First-principles data

According to r2SCAN+rVV10, initially bare NiSi(010), in the setting Pnma, whose b is the shortest axis, after adsorbing 0.9 H per nm² (1.13 nm² cell) (remark: the starting surface has a lower form) has a number of broken back bonds in the cell of 0.0. At the DD-RSH-CAM level, a substitutional lithium impurity at the gallium site in CuAu-ordered Ga$_{0.5}$Al$_{0.5}$As (P$\bar{4}$m2) (alloy with ordered site occupancies) (remark: a further charge may be stable) shows a highest stable charge of 0.00 e and a lowest stable charge of -2 e. According to DFT (PBEsol), V_Ti-V_Si divacancy in TiSi (Pnma) (remark: not checked against measurements) has a binding energy (positive if they attract) (Si vacancy and Ti vacancy) of 0.78 eV. At the PBEsol ΔSCF on HSE06+D3(BJ) geometries level, the mean line of the regular W atoms inside the monolayer WSe2 in a stack of h-BN on monolayer WSe2 (remark: one small model of the interface) shows a core-level W 4f7/2 binding energy (from the valence band maximum of monolayer WSe2, calibrated to one measured line) of 31.60 eV. According to scalar-relativistic LDA, an isolated K⁰–Fe⁰ atom pair (lowest electronic state found, head-on collision, vs. center-of-mass energy) (remark: not checked against measurements) has a distance of closest approach (at 1000 eV) of 0.4902 Å and a distance of closest approach (at 3000 eV) of 0.3283 Å. At the HSE06 on r2SCAN geometries level, a Zn atom (bonded to 4 O; 3.62 Å from the defect) at an O vacancy holding two H (charge +2; as one H on metal and a hydroxyl; the missing O was bonded to 1 In, 1 Ga and 1 Zn; nearest metals Zn at 1.7 Å, Ga at 2.0 Å, In at 2.8 Å, Zn at 3.3 Å and Zn at 3.3 Å) in amorphous In-Ga-Zn oxide (In:Ga:Zn = 5:1:6) (remark: such values missed their lab check; a learned potential made the glass; the sign means little, as η is near 1) shows a quadrupole coupling C_Q of ⁶⁷Zn of 15.3 MHz. According to r2SCAN+rVV10, RuCp2 adsorbed on hydroxylated monoclinic HfO2(-111), with 2.3 terminal OH and 2.3 bridging OH per nm² (molecularly adsorbed at 0.76 per nm²) has a deformation energy of the surface of 0.12 eV, a deformation energy of the adsorbate of 0.02 eV, an interaction energy of the deformed adsorbate and surface of -0.96 eV and a nonlocal dispersion term of the adsorption energy of -0.48 eV. At the B3LYP-D4/C-PCM level, the first transition state in the aqueous cleavage of the Si-C bond of Si(OH)3-CH2Cl (a cluster model of a low-k film, as made or after a plasma) by HF2⁻ (3 further explicit waters, etchant at 1 mol/L, associative path; at this point: Si-F forms and H transfer) shows a Si-C distance (bond to the leaving group) of 1.894 Å, a magnitude of the imaginary frequency of 105 cm-1, a Si-F distance (forming bond) of 2.167 Å and an angle between the forming bond and the bond to the leaving group of 78 degrees. At the r2SCAN+rVV10 level, one NO molecule in a-C:H with 36 at.% H (modeled as C$_{96}$H$_{54}$) (most stable site in a single supercell, center 2.84 Å from the nearest unperturbed host atom, shortest guest–host distance d(N–H) = 2.58 Å, static) (remark: the glass is a bond-switching model; the search can miss sites where the gas takes an electron or reacts) shows a harmonic wavenumber of the guest with the glass held still (highest mode) of 1860 cm-1, a harmonic wavenumber of the guest with the glass held still (2nd highest mode) of 100 cm-1, a harmonic wavenumber of the guest with the glass held still (3rd highest mode) of 90 cm-1, a harmonic wavenumber of the guest with the glass held still (4th highest mode) of 60 cm-1 and a harmonic wavenumber of the guest with the glass held still (5th highest mode) of 40 cm-1. According to DFT (r2SCAN), a Ga atom (neighbours O at 1.83, 1.85 and 1.87 Å; nearest metal Zn at 3.01 Å; 1.8 Å from the defect) with the most spin in its sphere at an O vacancy (charge +1; the missing O was bonded to 1 Ga and 3 Zn; nearest metals Zn at 1.8 Å, Ga at 1.8 Å, Zn at 2.4 Å, Zn at 2.7 Å and Zn at 3.3 Å) in a-InGaZnO (In:Ga:Zn = 1:3:6) (remark: a learned potential made the glass; this form is never the stable one in HSE06) has a net s spin on the atom (in its PAW sphere) of 0.074 electrons, a net p spin on the atom (in its PAW sphere) of 0.096 electrons and a net d spin on the atom (in its PAW sphere) of 0.007 electrons. At the DFT (r2SCAN) level, an N dangling bond (backed by three Ga) near the interface of Al2SiO5 on GaN(0001) (1.1 Å into the GaN from interface 2, the N face, (000-1), of GaN against Al2SiO5, total charge 0, reaction: among the atoms of N• + H2, a step that breaks N-H and forms N-H) (remark: one path at one site in one model; not checked against measurements) shows a reaction energy (final less initial state) of 0.00 eV. At the DFT (PBEsol) level, wurtzite ZnO with Ga on 8.33% of the cation sites and compensating vacancies on 4.17% of the cation sites (stress-free, one quasi-random Zn42Ga4O48 cell) (remark: the same calculation in r2SCAN+rVV10 missed its lab check; the gap is narrow, which makes responses unsure) shows an optical permittivity perpendicular to c of 5.00 and an optical permittivity along c of 5.07. According to CCSD(T) with measured sublimation enthalpies, the reaction Ir(EtCp)(cod)(g) + 39/2 H2(g) → Ir(s) + 15 CH4(g) (cod: 1,5-cyclooctadiene) has a reaction enthalpy at 298 K of -13.17 eV. According to rev-vdW-DF2, CH$_{3}$NHCHCH$_{2}$ on the (111) surface of nickel has a zero-point energy change on adsorption of 0.04 eV, a net Bader charge on the adsorbate of -0.02 e, a work function change on adsorption (one adsorbate per 0.85 nm²) of -1.41 eV and a highest harmonic wavenumber of the adsorbate of 3315 cm-1. At the hybrid DFT (HSE06) level, an added Si atom (bonded to 4 O at 1.60 to 1.68 Å; 2.2 Å into the amorphous InGaZnO4 from the interface) at Si on Ga's site with added H (charge +2; 2.2 Å into the amorphous InGaZnO4 from the interface) in a stack of amorphous Al2O3 on amorphous InGaZnO4 (remark: one small model of the interface; includes a wider rearrangement of the stack) shows an intrinsic-atomic-orbital (IAO) charge of Si (ground state) of 1.67 e. At the RPBE//rev-vdW-DF2 level, the reaction AlH(CH3)2Cl* → AlH(CH3)2* + Cl* on Al/Sc-terminated Al3Sc(111) (remark: no saddle, as the path falls straight to the products) shows an energy of the proposed path's top above the adsorbed reactant of 0.27 eV. According to r2SCAN-D4//rev-vdW-DF2, Cr(CO)$_{6}$(cr) (crystal of discrete molecules packed in Pnma, primitive cell of 4 f.u.) (remark: the same calculation in rev-vdW-DF2 missed its lab check on differences between like compounds) has a static sublimation energy (no vibrations) of 76.2 kJ/mol, a sublimation enthalpy at 298 K of 71.4 kJ/mol and a D4 dispersion part of the static sublimation energy of 42.3 kJ/mol. According to HSE06 on r2SCAN geometries, an O atom (neighbours Ga at 1.90 Å (which has 4 O), Ga at 1.91 Å (4 O), In at 2.25 Å (4 O), Zn at 2.48 Å (5 O); 3.08 Å from the defect) at an O vacancy (charge +1; the missing O was bonded to 1 In and 1 Ga; nearest metals Ga at 1.9 Å, In at 1.9 Å, Ga at 2.7 Å, Zn at 3.0 Å and Ga at 3.6 Å) in a-InGaZnO (In:Ga:Zn = 1:4:1) (remark: not checked against measurements; a learned potential made the glass; this form is never the stable one in HSE06) has an isotropic ¹⁷O hyperfine coupling of -66.9 MHz, a principal ¹⁷O hyperfine value (smallest in size) of -53.4 MHz, a principal ¹⁷O hyperfine value (middle in size) of -53.8 MHz and a principal ¹⁷O hyperfine value (largest in size) of -93.4 MHz. At the transition-state theory on optB88-vdW//r2SCAN+rVV10 level, the reaction Hf(OtBu)4 → C16H35HfO4* + H* (by C-H scission; Hf(OtBu)4 = tetrakis(tert-butoxo)hafnium) at a full inhibitor layer of pyridine (bound by pyridine → pyridine*; 2.5 per nm²), less one molecule per cell, on bare Ru(0001) slab (cell footprint 1.57 nm², gas pressure set to 10 Pa) (remark: not checked against measurements; with estimated vibrations) shows a Arrhenius activation energy of the reaction from the adsorbed state (250 °C) of 0.85 eV, a log10 of the rate constant of the reaction from the adsorbed state in s⁻¹ (250 °C) of 4.5, a log10 of the reverse rate constant in s⁻¹ (250 °C) of 4.2 and a log10 of the reaction probability per collision (250 °C) of -4.9. At the LAK on r2SCAN geometries level, a Ga atom (neighbours O at 1.87, 1.87 and 1.87 Å; nearest metal Ga at 2.90 Å; 1.61 Å from the defect) with the most spin in its sphere at an O vacancy (charge +1; the missing O was bonded to 2 Ga and 1 Zn; nearest metals Ga at 1.6 Å, Ga at 2.0 Å, Zn at 2.3 Å, Zn at 3.5 Å and Ga at 3.6 Å) in a-InGaZnO (In:Ga:Zn = 1:1:2) (remark: a learned potential made the glass; this form is never the stable one in HSE06) shows a net s spin on the atom (in its PAW sphere) of 0.095 electrons, a net p spin on the atom (in its PAW sphere) of 0.106 electrons and a net d spin on the atom (in its PAW sphere) of 0.003 electrons. At the unimolecular rate theory on PBE0-D3(BJ) level, gaseous Mo(CH2CHCH2)Cp(CO)2 (10 Pa in a N$_{2}$ background of 100 Pa) (remark: the same calculation in ωB97M-V missed its lab check on main-group rates; a ground state's spin is unsure) shows a log10 of an upper bound on the total one-step unimolecular decomposition rate in s⁻¹ (100 °C) of -12.5, a log10 of an upper bound on the total one-step unimolecular decomposition rate in s⁻¹ (200 °C) of -6.0, a log10 of an upper bound on the total one-step unimolecular decomposition rate in s⁻¹ (300 °C) of -1.7, a log10 of an upper bound on the total one-step unimolecular decomposition rate in s⁻¹ (400 °C) of 1.3 and a temperature at which an upper bound on the total one-step unimolecular decomposition rate reaches 0.01 s⁻¹ of 290 °C. According to DFT (r2SCAN), an In atom (with a share of the trapped electrons; neighbours O at 2.07, 2.13 and 2.32 Å; nearest metal In at 2.99 Å; 2.37 Å from the defect) at an O vacancy holding one H (charge -1; as H on metal; the missing O was bonded to 3 In; nearest metals In at 2.1 Å, In at 2.4 Å, In at 2.5 Å, In at 3.2 Å and In at 3.6 Å) in a-In$_{2}$O$_{3}$ (remark: not checked against measurements; a learned potential made the glass; it may ionize in a larger cell; metals trap two of the electrons, and in HSE06 such forms are almost never as stable as charge +1; includes a lasting rearrangement of the glass; without the cell's charged background, about 0.2 eV higher per unit of positive charge; with the core hole its sign may differ) has an initial-state In 1s binding-energy shift (relative to its element's mean in the defect-free film) of 0.12 eV and an initial-state In 1s binding-energy shift (relative to the same atom without the defect) of 0.04 eV. At the rev-vdW-DF2 level, the reaction 13/3 Al(C2H5)3(g) + TiBr4(g) → Al3Ti(s) + 4/3 AlBr3(g) + 13 C2H4(g) + 13/2 H2(g) (remark: this method missed its lab check, putting depositions too far uphill) shows an electronic reaction energy of 10.80 eV, a reaction free energy with each gas at 1 bar (200 °C) of -0.42 eV, a reaction free energy with each gas at 1 bar (300 °C) of -2.38 eV and a reaction free energy with each gas at 1 bar (400 °C) of -4.31 eV. At the optB88-vdW//rev-vdW-DF2 level, Mo(C$_{6}$H$_{6}$)(CO)$_{3}$* + O* -> Mo(C$_{6}$H$_{6}$)(CO)$_{2}$* + CO$_{2}$* on Mo (110) (remark: this method puts whole depositions too far uphill) shows a reaction energy (each species adsorbed separately) of 1.26 eV. At the r2SCAN+rVV10 level, one Ca atom on freestanding single-layer h-BN with an isolated B monovacancy (where the atom settles on the sheet) (remark: this method missed its lab check) shows a distance from the sheet's mid-plane of 1.77 Å. At the r2SCAN on HSE06 geometries level, hafnium in an interstitial position in diamond cubic Si (Fd$\bar{3}$m) (charge +2, spin 1, about C3v symmetry, nucleus: Si with 4 Si at 2.33 to 2.44 Å and 1 Hf at 2.56 Å, 2.56 Å from the atom with the most spin) (remark: the ground state is unsure; the isotropic part lacks core polarization) shows an isotropic ²⁹Si hyperfine coupling a of 6.16 MHz and an axial ²⁹Si hyperfine coupling b (A∥ = a + 2b) of 0.93 MHz. At the harmonic transition-state theory on r2SCAN+rVV10//rev-vdW-DF2 level, the reaction CH3C(C)CH3* → CH3C(C)CH2* + H* on W(110) (remark: the same calculation in rev-vdW-DF2 missed its lab check on barriers) shows a log10 of the forward rate constant in s⁻¹ (200 °C) of 9.4, a log10 of the forward rate constant in s⁻¹ (300 °C) of 10.0, a log10 of the forward rate constant in s⁻¹ (400 °C) of 10.4 and a log10 of the backward rate constant in s⁻¹ (300 °C, per site at unit coverages) of 2.0. At the rev-vdW-DF2//r2SCAN+rVV10 level, the reaction Ru(EtCp)2 → Ru(EtCp)* + EtCp* (Ru(EtCp)2 = bis(ethylcyclopentadienyl)ruthenium) at a full inhibitor layer of benzotriazole (bound by benzotriazole → C6H4N3* + ½ H2; 4.7 per nm²) on bare Cu(111) slab (1.48 nm² supercell) (remark: not checked against measurements; a surface atom is drawn up, over an unknown barrier; from a constrained structure, not a true saddle) shows a transition-state energy (relative to the separated reactants) of 3.86 eV, an activation barrier (from the adsorbed state) of 4.39 eV and a shift of the transition-state energy by the inhibitor (inhibited less uninhibited surface, each at its best site) of 3.76 eV. According to r2SCAN+rVV10, brookite TiO$_{2}$(001) (Pbca, free-standing slab, 6 cation layers) (9.2 × 5.4 × 5.1 Å cell setting, surface peroxide formed by adding 2 O per face per 50 Å² cell) (remark: not checked against measurements) has a mean bond length in cation layer 1 (counted from the face with the higher vacuum level) of 1.923 Å, a mean bond length in cation layer 2 (counted from the face with the higher vacuum level) of 1.942 Å, a mean bond length in cation layer 3 (counted from the face with the higher vacuum level) of 1.944 Å, a mean bond length in cation layer 4 (counted from the face with the higher vacuum level) of 1.945 Å, a mean bond length in cation layer 5 (counted from the face with the higher vacuum level) of 1.942 Å and a mean bond length in cation layer 6 (counted from the face with the higher vacuum level) of 1.954 Å. According to DD-r2SCAN, a substitutional gallium impurity at the aluminum site in corundum (Al$_{2}$O$_{3}$) (ground-state configuration in each charge state) (remark: the supercell may bias an open shell's anisotropy; not checked against measurements) has a slope of the formation energy with tensile biaxial strain in the (001) plane (charge +1, Fermi level at the valence band top) of -59 meV/%, a slope of the formation energy with tensile strain under uniaxial stress along [100] (charge +1, Fermi level at the valence band top, minimum over orientations) of -46 meV/% and a slope of the formation energy with tensile strain under uniaxial stress along [100] (charge +1, Fermi level at the valence band top, maximum over orientations) of -8 meV/%. At the scalar-relativistic r2SCAN level, an isolated Hf⁰–Pb⁰ atom pair (for the lowest-energy unrestricted determinant found) (remark: spin-contaminated, so the true ground state's may differ) shows a net number of unpaired spins (1.6 Å apart) of 0.00 and a net number of unpaired spins (1.8 Å apart) of 0.00. At the harmonic transition-state theory on RPBE//rev-vdW-DF2 level, AlCl* → Al* + Cl* on RhAl(110) (Al/Rh termination) shows a log10 of the forward rate constant in s⁻¹ (200 °C) of -1.1, a log10 of the forward rate constant in s⁻¹ (300 °C) of 1.3, a log10 of the forward rate constant in s⁻¹ (400 °C) of 2.9, a log10 of the backward rate constant in s⁻¹ (300 °C, per site at unit coverages) of 11.9 and a log10 of the reaction probability per collision from the gas (300 °C) of 0.0.